{"compound": "ordered Hg0.6Zn0.4Te", "space_group": "Imm2", "system": "(100)-oriented surface, 8.9 Å thick film", "method": "DFT-PBEsol", "surface formation energy [J m⁻²]": 0.2}
{"compound": "VWMoRu", "space_group": "F-43m", "system": "(110)-oriented surface, 6.5 Å thick film", "method": "DFT (r2SCAN)", "surface formation energy [J m⁻²]": 3.0}
{"compound": "EuGa4", "space_group": "I4/mmm", "system": "(100)-oriented surface, 8.6 Å thick film", "method": "DFT-PBEsol", "surface formation energy [J m⁻²]": 0.8}
{"compound": "BaAsF", "space_group": "Cmcm", "system": "(001)-oriented surface, 10.7 Å thick film", "method": "PET-MAD-S 1.6 (machine-learned potential)", "surface formation energy [J m⁻²]": 0.5}
{"compound": "HfOsAs", "space_group": "P-62m", "system": "(10-10)-oriented surface, 16.9 Å thick film", "method": "DFT-PBEsol", "surface formation energy [J m⁻²]": 2.3}
{"compound": "AuBiO2", "space_group": "P21/m", "system": "(110)-oriented surface, 9.2 Å thick film", "method": "OFR2", "remark": "doubtful: it includes the strain energy of another functional's geometry", "surface formation energy [J m⁻²]": 0.9}
{"compound": "strontium pyrophosphate", "space_group": "C2/m", "system": "(110)-oriented surface, 5.7 Å thick film", "method": "SevenNet-0+D3(BJ) (machine-learned potential)", "surface formation energy [J m⁻²]": 0.8}
{"compound": "W2RuNi2Si4", "space_group": "P3m1", "system": "(11-20)-oriented surface, 7.8 Å thick film", "method": "HISS", "remark": "doubtful: it includes the strain energy of another functional's geometry", "surface formation energy [J m⁻²]": 2.1}
{"compound": "Sc6IrSb2", "space_group": "P-62m", "system": "(10-10) surface, 6.6 Å film", "method": "HSE12", "remark": "doubtful: it includes the strain energy of another functional's geometry", "surface formation energy [J m⁻²]": 1.0}
{"compound": "InGa3N2As2", "space_group": "Cm", "system": "(010)-oriented surface, 7.2 Å thick film", "method": "DFT-PBEsol", "surface formation energy [J m⁻²]": 0.0}
{"compound": "ErMn2Si2", "space_group": "I4/mmm", "system": "(100)-oriented surface, 7.7 Å thick film", "method": "PET-OMat-S (machine-learned potential)", "surface formation energy [J m⁻²]": 2.0}
{"compound": "Y6PtZn5", "space_group": "Cmmm", "system": "(010) surface, 22.3 Å film", "method": "DFT (r2SCAN)", "surface formation energy [J m⁻²]": 1.2}
{"compound": "ordered Sn0.5Ge0.5O2", "space_group": "Pmmm", "system": "(001)-oriented surface, 9.8 Å thick film", "method": "MACE-MPA-0+D3(BJ) (machine-learned potential)", "surface formation energy [J m⁻²]": 1.3}
{"compound": "Sc2Pt2In", "space_group": "P4/mbm", "system": "(100)-oriented surface, 11.3 Å thick film", "method": "BEEF-vdW", "remark": "doubtful: it includes the strain energy of another functional's geometry", "surface formation energy [J m⁻²]": 1.4}
{"compound": "GaAl2N3", "space_group": "I-4m2", "system": "(100)-oriented surface, 7.8 Å thick film", "method": "DFT-PBEsol", "surface formation energy [J m⁻²]": 2.3}
{"compound": "Y3Au2Ga", "space_group": "P4/mmm", "system": "(110)-oriented surface, 5.0 Å thick film", "method": "PET-OMat-S (machine-learned potential)", "surface formation energy [J m⁻²]": 0.9}
{"compound": "CoAg3Cu2", "space_group": "P3m1", "system": "(11-20)-oriented surface, 5.4 Å thick film", "method": "hybrid DFT (HSE06)", "remark": "doubtful: it includes the strain energy of another functional's geometry", "surface formation energy [J m⁻²]": 1.0}
{"compound": "RuNi2Cu2", "space_group": "R-3m", "system": "(0001)-oriented surface, 10.2 Å thick film", "method": "DFT (LDA)", "remark": "doubtful: it includes the strain energy of another functional's geometry", "surface formation energy [J m⁻²]": 1.7}
{"compound": "Sc2ZnN", "space_group": "Cmcm", "system": "(001) surface, 6.6 Å film", "method": "optB88-vdW", "remark": "doubtful: it includes the strain energy of another functional's geometry", "surface formation energy [J m⁻²]": 1.7}
{"compound": "PdZnF6", "space_group": "R-3", "system": "(11-20)-oriented surface, 10.0 Å thick film", "method": "hybrid DFT (HSE06)", "surface formation energy [J m⁻²]": 0.7}
{"compound": "titanium monosilicide", "space_group": "Cmmm", "system": "(100)-oriented surface, 9.0 Å thick film", "method": "rVV10", "surface formation energy [J m⁻²]": 1.7}
{"compound": "RhIn2", "space_group": "Fm-3m", "system": "(111)-oriented surface, 10.9 Å thick film", "method": "DFT (r2SCAN)", "surface formation energy [J m⁻²]": 0.9}
{"compound": "Ta3MoAs3P", "space_group": "Cm", "system": "(010) surface, 5.0 Å film", "method": "PET-MAD-S 1.6 (machine-learned potential)", "surface formation energy [J m⁻²]": 2.5}
{"compound": "Y4SiAs2Se", "space_group": "I-4m2", "system": "(100)-oriented surface, 8.6 Å thick film", "method": "hybrid DFT (HSE06)", "remark": "doubtful: it includes the strain energy of another functional's geometry", "surface formation energy [J m⁻²]": 0.7}
{"compound": "Rb2CdZn2O4", "space_group": "C2/m", "system": "(110)-oriented surface, 6.5 Å thick film", "method": "hybrid DFT (HSE06)", "remark": "doubtful: the reference from which the result counts may be unsound", "surface formation energy [J m⁻²]": 0.4}
{"compound": "CsKSiH6", "space_group": "F-43m", "system": "(110)-oriented surface, 8.6 Å thick film", "method": "PBEsol+D3(BJ)", "remark": "doubtful: it includes the strain energy of another functional's geometry", "surface formation energy [J m⁻²]": 0.3}
{"compound": "AgCu3", "space_group": "P4/nmm", "system": "(101) surface, 8.0 Å film", "method": "DFT (LDA)", "remark": "doubtful: it includes the strain energy of another functional's geometry", "surface formation energy [J m⁻²]": 2.1}
{"compound": "Nb5Au", "space_group": "Cmmm", "system": "(100)-oriented surface, 6.9 Å thick film", "method": "SevenNet-l3i5 (machine-learned potential)", "surface formation energy [J m⁻²]": 1.6}
{"compound": "Y3Ru2Zn", "space_group": "P4/mmm", "system": "(110)-oriented surface, 9.6 Å thick film", "method": "HISS", "remark": "doubtful: it includes the strain energy of another functional's geometry", "surface formation energy [J m⁻²]": 1.5}
{"compound": "FeAlGe", "space_group": "P4/nmm", "system": "(001)-oriented surface, 21.9 Å thick film", "method": "DFT-PBEsol", "surface formation energy [J m⁻²]": 1.5}
{"compound": "L12 Pt3Sn", "space_group": "Pm-3m", "system": "(311)-oriented surface, 4.8 Å thick film", "method": "r2SCAN+D3(BJ)-ATM+SOC", "remark": "doubtful: it includes the strain energy of another functional's geometry", "surface formation energy [J m⁻²]": 1.7}
{"compound": "In3Al2P4Sb", "space_group": "R3m", "system": "(11-20)-oriented surface, 8.3 Å thick film", "method": "PET-OMAD-S (machine-learned potential)", "surface formation energy [J m⁻²]": 0.7}